A defect pair of F on the O site and Zr on the Hf site in monoclinic hafnium oxide (charge 0, spin 1/2, on the O site with 3 Hf at a mean 2.08 Å, about C1 symmetry, nucleus: O with 3 Hf at 2.12 to 2.25 Å and 1 Zr at 2.24 Å, 2.24 Å from the atom with the most spin) was studied in PBEsol on HSE06 geometries, where its isotropic ¹⁷O hyperfine coupling a equals 1.90 MHz, its axial ¹⁷O hyperfine coupling b (A∥ = a + 2b) equals -5.55 MHz, its quadrupole coupling eQVzz/h of ¹⁷O equals -0.58 MHz and its net spin on the atom (in its Voronoi cell) equals 0.067 electrons.